First-principles data

When ordered CuMnGaSe₂.₅S₀.₅ (P1) is calculated with PET-OMat-S (machine-learned potential) (remark: not the ground state), the transverse elastic wave velocity in the polycrystal is 2.108 km s⁻¹ and the θD from the mean sound velocity is 248.4 K.